First-principles data

low-density amorphous InGaZnO4 (5.53 g/cm³), Ga atom (bonded to 4 O; 2.57 Å from the defect) at an O vacancy holding one H (charge -1; as H on metal; the missing O was bonded to 1 In and 2 Ga; nearest metals Ga at 1.6 Å, In at 2.3 Å, Ga at 2.6 Å, Zn at 3.5 Å and Ga at 3.5 Å); LAK on r2SCAN geometries (remark: such values missed their lab check; a learned potential made the glass; metals trap two of the electrons, and in HSE06 such forms are almost never as stable as charge +1; includes a lasting rearrangement of the glass; the sign means little, as η is near 1); gallium-71 quadrupolar coupling C_Q: -17.3 MHz
Ga2O3 with an amorphous structure, Ga atom (bonded to 4 O at 1.85 to 1.89 Å) (the higher in coupling of 2 such), pristine, quenched model 1; HSE06 on r2SCAN geometries (remark: such values missed their lab check; a learned potential made the glass; the sign means little, as η is near 1); gallium-71 quadrupolar coupling C_Q: 10.9 MHz
amorphous oxide with a metal composition of In:Ga:Zn = 1:3:2, Ga atom (bonded to 5 O; 2.54 Å from the defect) at an O vacancy holding two H (charge +2; as one H on metal and a hydroxyl; the missing O was bonded to 1 Ga and 3 Zn; nearest metals Ga at 1.7 Å, Zn at 2.1 Å, Zn at 2.2 Å, Zn at 2.7 Å and Ga at 3.0 Å); r²SCAN (remark: such values missed their lab check; a learned potential made the glass; includes a lasting rearrangement of the glass); gallium-71 quadrupolar coupling C_Q: 19.0 MHz; EFG asymmetry parameter η: 0.89
amorphous Ga-Zn oxide (Ga:Zn = 5:1), Ga atom (with a share of the trapped electrons; neighbours O at 1.90, 1.92 and 1.99 Å; nearest metal Ga at 2.48 Å; 3.2 Å from the defect) at interstitial H (charge -1; as a hydroxyl; nearest metals Ga at 2.6 Å, Zn at 2.7 Å, Ga at 3.1 Å, Ga at 3.2 Å and Ga at 3.3 Å); HSE06 on r2SCAN geometries (remark: such values missed their lab check; a learned potential made the glass; metals trap two of the electrons, and in HSE06 such forms are almost never as stable as charge +1; includes a lasting rearrangement of the glass); gallium-71 quadrupolar coupling C_Q: -33.8 MHz; EFG asymmetry parameter η: 0.50
amorphous In-Ga oxide (In:Ga = 1:5), Ga atom (bonded to 5 O; 3.51 Å from the defect) at an O vacancy holding one H (charge +1; as H on metal; the missing O was bonded to 1 In and 3 Ga; nearest metals Ga at 2.0 Å, In at 2.3 Å, Ga at 2.4 Å, Ga at 2.9 Å and In at 3.6 Å); r²SCAN (remark: such values missed their lab check; a learned potential made the glass); gallium-71 quadrupolar coupling C_Q: 13.9 MHz; EFG asymmetry parameter η: 0.42